Computed values

Q: What does r2SCAN meta-GGA give for the Mg2O3Zn(103) surface in Immm?
A: The surface energy per unit area is 1.0 J m⁻².

Task: estimate the r2SCAN+rVV10 result for the (100) surface of Bi2Br5Cl in Pm.
Answer: surface energy per unit area 0.2 J m⁻²

Q: What does r2SCAN, of the electrons alone, at long wavelengths give for AlCScTe in Pna2_1?
A: The birefringence Δn is 0.157 and the refractive index is 3.232.

Q: What does HSE06 hybrid DFT give for Na3Li2SrNbNiAs4 in Pm?
A: The theoretical VBM–CBM gap is 0.5 eV.

Task: estimate the r2SCAN meta-GGA result for the (112) surface of ThCu2Si2 in I4/mmm.
Answer: surface energy per unit area 1.5 J m⁻²

Q: What does r2SCAN meta-GGA give for Cd2Sn2GeTe3Se2 in R3m?
A: The magnetic moment per atom is 0.0 μB/atom.

Task: estimate the r2SCAN meta-GGA result for S2Se12Si7 in I-4.
Answer: density 2.18 g/cm^3, formation energy with respect to competing phases 30 meV atom⁻¹ and E_coh 3.81 eV/atom

Q: What does r2SCAN meta-GGA give for AlCu4Si in P2_1/m (spin-orbit: if heavy)?
A: The r2SCAN resistivity of a square wire of width 8 nm at room temperature, including any spin-orbit correction is 15.8 micro-ohm cm.

Task: estimate the r2SCANh result for PbTiO3 (lead titanium oxide) in Pbam.
Answer: magnetic moment per atom 0.0 μB/atom

Q: What does r2SCAN meta-GGA give for the BaBiMg2Sb(102) surface in Pnma?
A: The surface energy per unit area is 0.5 J m⁻².

Q: What does DD-r2SCANH with spin-orbit coupling give for Cl5F3GeNb in P-1?
A: The smallest vertical gap relative to the band gap E_g, both from DD-r2SCANH is 0.06 eV.

Task: estimate the r2SCAN+rVV10 result for Bi2O3 (bismuth trioxide) in Fd-3m.
Answer: G-modulus 21.7 GPa and Young's modulus 55.3 GPa
As measured, Bi2O3 (β (tetragonal)) has a Young's modulus of 90 GPa (490 nm film on fused quartz, (021) oriented, nanoindentation).

Q: What does HSE06 hybrid DFT give for S4SnSr3 in Pm-3m?
A: The theoretical VBM–CBM gap is 0.9 eV.

Task: estimate the HSE06 hybrid DFT result for AgCdLiSe4Sn in Pc.
Answer: theoretical VBM–CBM gap 1.7 eV

Task: estimate the r2SCAN meta-GGA result for AsBaO4Tl in Pnma.
Answer: magnetic moment per atom 0.0 μB/atom

Task: estimate the r2SCAN+U result for CoTiTa2O8 in Cmmm.
Answer: volume per atom 11 Å3/atom